{"formula": "BiAlRhO6", "sg": "P-31c", "xc": "HSE06", "calculated electronic band gap [eV]": 0.50}
{"formula": "ScTaSbO6", "sg": "P42nm", "xc": "HSE06", "calculated electronic band gap [eV]": 0.00}